When a neutral O vacancy in ZnBeO2 [I-42d] is calculated with r²SCAN with the RPA's correction, the oxygen vacancy energy E_vac with the random-phase approximation (RPA) correction is 5.51 eV.